## P-3m1 PtSe2(0001) on F-43m ZnSe(110)
r2SCAN+rVV10 results
remark: this method failed a lab check: work of separation
work of separation: 0.22 J m-2